formula  symmetry  system  method  remark  result
pristine Ru(0001) slab  -  gain peak (mostly the C-O stretch of CO bonded to W; the lower in wavenumber of 2 such) in the infrared difference spectrum (after less before, reacting groups only, field normal to the surface, 20 cm-1 line width) of the step W(CO)5* → W(CO)4* + CO* (earlier: W(CO)6 dissociates at its bond to CO), cell area 1.0 nm²  r2SCAN+rVV10  such values missed their lab check in r2SCAN+rVV10; the product may have lower forms  harmonic wavenumber 2052 cm-1
hydroxylated monoclinic HfO2(-111) with terminal and bridging OH densities of 2.3 and 2.3 nm⁻² respectively  -  band of the Hf-O stretch of OH bonded to Hf (one mode per cell) at the reacting site before the step O-H* + SiH3(NSi2H6) → O-SiH3* + disilazane, cell area 1.3 nm²  PBEsol  such values missed their lab check in r2SCAN+rVV10; less sure, as it couples to atoms that were held  harmonic wavenumber 513 cm-1
wurtzite AlN  P63mc  C on N's site next to interstitial H, charge +4, C1 symmetry, local vibrational mode: the 4th highest of 4, mainly a stretch of N-C  r²SCAN  the structure may be metastable in r2SCAN; may lie within the host's longitudinal optical band  harmonic wavenumber 948 cm-1; harmonic wavenumber (¹³C in place of ¹²C at the defect's C) 931 cm-1; harmonic wavenumber (¹⁵N in place of ¹⁴N at an N 1.50 Å from the defect's C) 938 cm-1
pristine Rh(111) slab  -  band of the antisymmetric C-H stretch of CH3 bonded to C (one mode per cell) at the reacting site before the step Et* + H* → C2H6 (earlier: C2H6 dissociates at a bond to H), cell area 1.0 nm²  rev-vdW-DF2  such values missed their lab check in r2SCAN+rVV10  harmonic wavenumber 3012 cm-1
Ir(111) with 0.25 ML of O in fcc hollows, (2×2)  -  band of the bend of CH bonded to two C and Pt (the 5th highest in wavenumber of 6 such; one mode per cell) at the reacting site after the step Pt(MeCp)Me3 → C9H15Pt* + H* (Pt(MeCp)Me3 dissociates at a C-H bond of the ring's methyl), cell area 1.0 nm²  r2SCAN+rVV10  such values missed their lab check in r2SCAN+rVV10; the product may have lower forms  harmonic wavenumber 923 cm-1
a-SiO2 (4.1 OH/nm²)  -  band of the rock of CH3 bonded to C (mixed with the C-C stretch of CH2 bonded to C and Si; wag of CH2 bonded to C and Si; the lower in wavenumber of 2 such; one mode per cell) at the reacting site before the step O-H* + O-Si(nPr)Cl2* → (O)2Si(nPr)Cl* + HCl (earlier: Si(nPr)Cl3 binds at O-H and loses Cl as HCl), cell area 1.5 nm²  rev-vdW-DF2  such values missed their lab check in r2SCAN+rVV10; one small patch, and a learned potential made the glass  harmonic wavenumber 1049 cm-1
wurtzite GaN  P63mc  B on Ga's site next to Mn on Ga's site, charge +1, C1 symmetry, local vibrational mode: the 8th highest of 10, in a phonon gap  r²SCAN  its lab check passed, but had no case like this  harmonic wavenumber 469 cm-1; harmonic wavenumber (¹⁰B in place of ¹¹B at the defect's B) 473 cm-1
otherwise H-covered Ge(110)  -  band of the symmetric B-H stretch of BH2 bonded to two Ge (one mode per cell) at the reacting site after the step B2H6(g) → BH3* + BH3(g) (at two bonded surface atoms (bare Ge and bare Ge)), 1.4 nm² cell  rev-vdW-DF2  the product may have lower forms  harmonic wavenumber 2483 cm-1
m-ZrO2  -  (N_O–N_O) defect complex, charge +2, at a 3-fold site of O, C1 symmetry, local vibrational mode: the only one, mainly a stretch of N-N  PBEsol at r2SCAN's lattice  its lab check passed, but had no case like this; the ground state's spin is unsure  harmonic wavenumber 1463 cm-1
β-Si3N4(0001) with 6.0 NH2/nm² and 6.0 NH/nm²  -  band of the C-H stretch of CH2 bonded to two C (the lower in wavenumber of 2 such; one mode per cell) at the reacting site after the step Ru(chd)(CO)3 → Ru(chd)(CO)2* + CO (chd = 1,3-cyclohexadiene), cell area 1.5 nm²  r2SCAN+rVV10  such values missed their lab check in r2SCAN+rVV10; the product may have lower forms  harmonic wavenumber 2950 cm-1; anharmonic wavenumber (Morse estimate) 2812 cm-1; harmonic wavenumber with D in place of H 2154 cm-1
2H-MoS2  No. 194  (H_i–v_S) defect complex, 2H polytype, at the measured lattice, charge -1, C3v symmetry, local vibrational mode: the 2nd highest of 2, 2-fold degenerate  PBEsol  -  harmonic wavenumber 579 cm-1
beta-SiC  -  (B_Si–B_Si) defect complex, 3C polytype, charge 0, Cs symmetry, local vibrational mode: the 2nd highest of 4, mostly of atoms other than the defect's B and B, in a phonon gap  r²SCAN  its lab check passed, but had no case like this  harmonic wavenumber 719 cm-1; harmonic wavenumber (¹⁰B in place of ¹¹B at both of the defect's B) 719 cm-1
(0001)-oriented α-Al2O3 with a hydroxylated surface (15.3 bridging OH sites/nm²)  -  band of the bend of OH bonded to two Al (the 2nd highest in wavenumber of 4 such; one mode per cell) at the reacting site after the step O-SiMe3* + ZnEt2 → O-ZnEt* + SiMe3Et (earlier: SiMe3(NMe2) binds at O-H and loses NMe2 as HNMe2), cell area 1.4 nm²  PBEsol  such values missed their lab check in r2SCAN+rVV10; another conformer than in r2SCAN+rVV10; the product may have lower forms  harmonic wavenumber 920 cm-1
2H-WS2  No. 194  (Ta_W–N_S) defect complex, 2H polytype, at the measured lattice, charge 0, Cs symmetry, local vibrational mode: the 2nd highest of 4, mainly a stretch of Ta-N  HSE06  -  harmonic wavenumber 617 cm-1
zinc-blende ZnS  F-43m  P on S's site, charge +3, C1 symmetry, local vibrational mode: the 4th highest of 4 found about its light atoms, mostly of atoms other than the defect's P, in a phonon gap  r²SCAN  its lab check passed, but had no case like this; the defect has a further local mode, which wasn't calculated; the cell may be too small  harmonic wavenumber 241 cm-1
Si(001)-(2×1) surface terminated with hydrogen except at the reaction site  -  band of the Si-Si stretch of SiH3 bonded to Si (mixed with the motion of the slab's own bonds; one mode per cell) at the reacting site after the step SiH3CH3(g) → SiH3* + CH3* (at the two atoms of one dimer (bare Si and bare Si)), cell area 2.4 nm²  r2SCAN+rVV10  the product may have lower forms  harmonic wavenumber 470 cm-1; harmonic wavenumber with D in place of H 458 cm-1
a-InGaZnO4 (6.9 OH/nm²)  -  band of the bend of OH bonded to two Zn (mixed with the bend of OH bonded to Al and In; bend of OH bonded to Ga; the higher in wavenumber of 2 such; one mode per cell) at the reacting site before the step O-AlCl2* + H2O → O-AlCl(OH)* + HCl (earlier: AlCl3 monomer binds at O-H and loses Cl as HCl), cell area 1.2 nm²  PBEsol  such values missed their lab check in r2SCAN+rVV10; one small patch, and a learned potential made the glass  harmonic wavenumber 893 cm-1
bare Mo(110)  -  band of the umbrella of CH3 bonded to C (4 modes per cell) at the reacting site after the step SiH3(NiPr2) → SiH3* + NiPr2*, 1.1 nm² cell  rev-vdW-DF2  such values missed their lab check in r2SCAN+rVV10; the product may have lower forms  harmonic wavenumber (intensity-weighted mean) 1353 cm-1
hexagonal La2O3  P-3m1  N on O's site next to N on O's site, charge +2, at a 6-fold site of O and a 4-fold site of O, Cs symmetry, local vibrational mode: the only one, mainly a stretch of N-N  RPBE at r2SCAN's lattice  its lab check passed, but had no case like this  harmonic wavenumber 1448 cm-1